Simulation summary

Within RPA@PBEsol//r2SCAN+rVV10, atomic Cl adsorbed on bare Ta(110) (coverage 0.81 per nm²) (remark: not checked against measurements) is found to have a binding energy to the surface (negative if bound) of -4.39 eV.
atomic sulfur adsorbed on the clean (0001) facet of Co (surface concentration 1.19E14 cm-2) was studied in RPBE (remark: the same calculation in r2SCAN+rVV10 missed its lab check), where its binding energy to the surface (negative if bound) equals -4.64 eV.